DFT results

4H-silicon carbide (space group No. 186), uniaxial strain ∥ [11$\bar{2}$0]: +0.8% by PBEsol → E$_{strained}$ − E$_{unstrained}$ 0.914 meV/atom, axial stress under uniaxial loading (tensile positive) 3.672 GPa
NaCuHgSnSe$_4$ (space group No. 82), (110) biaxial strain, ε = +1.2% by PBEsol → E$_{strained}$ − E$_{unstrained}$ 1.763 meV/atom, mean biaxial stress (tension positive) 0.883 GPa
Mg$_2$CdHg$_4$S$_7$ (space group No. 160), (0001) biaxial strain, ε = +1.5% by r2SCAN → E$_{strained}$ − E$_{unstrained}$ 3.402 meV/atom, mean biaxial stress (tension positive) 1.446 GPa
CsK$_2$RbAu$_2$P$_2$ (space group No. 6), (001) in-plane biaxial strain of +2%, no out-of-plane cell relaxation by r2SCAN+D3(BJ) → E$_{strained}$ − E$_{unstrained}$ 3.513 meV/atom, mean biaxial stress (tension positive) 0.887 GPa
BNbO$_4$ (space group No. 216), (001) in-plane biaxial strain of +2%, no out-of-plane cell relaxation by r2SCAN+D3(BJ) → E$_{strained}$ − E$_{unstrained}$ 12.81 meV/atom, mean biaxial stress (tension positive) 5.427 GPa
Ruddlesden-Popper Ba$_2$ZrO$_4$ (space group No. 139), (001) biaxial strain, ε = -4.5% by r2SCAN → E$_{strained}$ − E$_{unstrained}$ 60.31 meV/atom, mean biaxial stress (tension positive) -13.98 GPa
NiAs-type barium oxide, +2.4% strain along the [1$\bar{1}$00] axis, no transverse cell relaxation by rigid-ion Morse (force field) → E$_{strained}$ − E$_{unstrained}$ 2.981 meV/atom, axial stress under uniaxial loading (tensile positive) 1.881 GPa
K2NaBi (space group P63/mmc), -3% biaxial strain in the (0001) plane, other dimensions held by r2SCAN+D3(BJ)-ATM → E$_{strained}$ − E$_{unstrained}$ 9.640 meV/atom, mean biaxial stress (tension positive) -1.441 GPa
ZnTe (space group F-43m), -1.2% uniaxial strain along [001] by r2SCAN → E$_{strained}$ − E$_{unstrained}$ 0.582 meV/atom, axial stress under uniaxial loading (tensile positive) -0.497 GPa
Ra$_2$YMoO$_6$ (space group No. 225), (001) biaxial strain, ε = +1.5% by PET-MAD-S 1.6 (machine-learned potential) → E$_{strained}$ − E$_{unstrained}$ 4.921 meV/atom, mean biaxial stress (tension positive) 3.428 GPa
Ga7AlN5As3 (space group P3m1), -3% biaxial strain in the (0001) plane by SevenNet-0 (machine-learned potential) → E$_{strained}$ − E$_{unstrained}$ 8.560 meV/atom, mean biaxial stress (tension positive) -2.835 GPa
half-Heusler TiPtGe (space group F-43m), +3% biaxial strain in the (110) plane, other dimensions held by TPSS → E$_{strained}$ − E$_{unstrained}$ 31.92 meV/atom, mean biaxial stress (tension positive) 9.367 GPa
cesium bismuth bromide perovskite, (0001) biaxial strain, ε = -3% by rev-vdW-DF2 → E$_{strained}$ − E$_{unstrained}$ 6.638 meV/atom, mean biaxial stress (tension positive) -0.980 GPa
BiTeS (space group No. 12), uniaxial strain ∥ [010]: +2.4% by PET-OMAD-S (machine-learned potential) → E$_{strained}$ − E$_{unstrained}$ 2.389 meV/atom, axial stress under uniaxial loading (tensile positive) 1.021 GPa
YSc$_3$In$_2$N$_6$ (space group No. 156), (10$\bar{1}$0) biaxial strain, ε = +4.5% by r2SCAN → E$_{strained}$ − E$_{unstrained}$ 57.83 meV/atom, mean biaxial stress (tension positive) 15.23 GPa
Al$_3$BP$_3$As (space group No. 25), (001) biaxial strain, ε = -1.5% by mBEEF → E$_{strained}$ − E$_{unstrained}$ 4.606 meV/atom, mean biaxial stress (tension positive) -2.657 GPa